rSCAN gives BeHgCdSe3 [Imm2] (remark: doubtful: it includes the strain energy of another functional's geometry) a formation energy of -0.57 eV/atom.